DFT-r2SCAN gives tetragonal Ca$_7$CdO$_8$ [No. 123] a mean atomic volume of 13.7 Å^3/atom.